defective SrTiO3 (perovskite, 8 f.u. cell, 1 Ti vacancy + 2 O vacancies), most favorable arrangement found, cell and ions relaxed, space group P1, pseudo-cubic axes with a ≤ b ≤ c, monodomain fixed-strain response at 0 K by LDA (remark: the same calculation in r2SCAN+rVV10 missed its lab check; the cell is polar, so this may be a frozen ferroelectric's response; omits the quantum motion that keeps real SrTiO3 non-polar) => lowest principal static permittivity 69.6, middle principal static permittivity 100, highest principal static permittivity 117
Mg-doped rutile TiO2 with 1 Mg replacing Ti and 1 O vacancy per 8 formula units, (001) film, biaxial strain η = 0%, minimum-energy configuration among those sampled, Cm space group, ideal rutile coordinates with a ≤ b, single domain, strain-clamped, at 0 K by PBEsol (remark: the same calculation in r2SCAN+rVV10 missed its lab check; the cell is polar, so this may be a frozen ferroelectric's response; undoped rutile TiO2 comes out much too soft) => lowest principal static permittivity 71.7, middle principal static permittivity 98.2, highest principal static permittivity 142
Lu-doped rutile TiO2 with 2 Lu replacing Ti and 1 O vacancy per 16 formula units, minimum-energy configuration among those tried, relaxed to σ = 0, SG P1, ideal rutile axes a ≤ b, one domain, 0 K, constant strain by r2SCAN+rVV10 with PBEsol's Born charges and ε∞ (remark: this method missed its lab check; the rutile cell can't hold a distortion that may lower it; the cell is polar, so this may be a frozen ferroelectric's response; undoped rutile TiO2 comes out much too soft) => lowest principal static permittivity 34.0, middle principal static permittivity 89.5, highest principal static permittivity 206
Be-doped rutile TiO2 with 1 Be replacing Ti and 2 interstitial H per 16 formula units, minimum-energy configuration among those tried, relaxed to σ = 0, SG P1, ideal rutile axes a ≤ b, one domain, 0 K, constant strain by PBEsol (remark: the same calculation in r2SCAN+rVV10 missed its lab check; the rutile cell is partly reconstructed; the rutile cell can't hold a distortion that may lower it; the cell is polar, so this may be a frozen ferroelectric's response; undoped rutile TiO2 comes out much too soft) => lowest principal static permittivity 101, middle principal static permittivity 114, highest principal static permittivity 307
SrTiO3 perovskite, -1% biaxially strained (110) film, C2/m structure, pseudo-cubic axes a ≤ b, single-domain fixed-strain response at 0 K by LDA (remark: the same calculation in r2SCAN+rVV10 missed its lab check; functionals disagree over twofold along one direction; functionals disagree on whether it's polar; omits the quantum motion that keeps real SrTiO3 non-polar) => lowest principal static permittivity 195, middle principal static permittivity 402, highest principal static permittivity 540
Al-doped rutile TiO2 with 2 Al replacing Ti and 1 O vacancy per 12 formula units, one quasi-random cell, stress-free, space group P1, the ideal rutile cell's axes a ≤ b, single domain at 0 K and fixed strain by r2SCAN+rVV10 with PBEsol's Born charges and ε∞ (remark: this method missed its lab check; the cell is polar, so this may be a frozen ferroelectric's response; undoped rutile TiO2 comes out much too soft) => lowest principal static permittivity 78.7, middle principal static permittivity 135, highest principal static permittivity 162
NaTaO3 perovskite, (001) film at +3% biaxial strain, space group Cc, pseudocubic axes a ≤ b, single domain at 0 K and fixed strain by PBEsol (remark: the same calculation in r2SCAN+rVV10 missed its lab check; a very soft mode makes the permittivity uncertain normal to the film; the cell is polar, so this may be a frozen ferroelectric's response; the soft mode is very sensitive to the pseudopotentials) => lowest principal static permittivity 40.8, middle principal static permittivity 62.3, highest principal static permittivity 84.7
Al-doped rutile TiO2 with 2 Al replacing Ti and 1 O vacancy per 16 formula units, lowest arrangement found, (100) film at -1% biaxial strain, space group Cm, the ideal rutile cell's axes, single domain at 0 K and fixed strain by PBEsol (remark: the same calculation in r2SCAN+rVV10 missed its lab check; the rutile cell can't hold a distortion that may lower it; the cell is polar, so this may be a frozen ferroelectric's response; undoped rutile TiO2 comes out much too soft) => lowest principal static permittivity 65.8, middle principal static permittivity 182, highest principal static permittivity 1700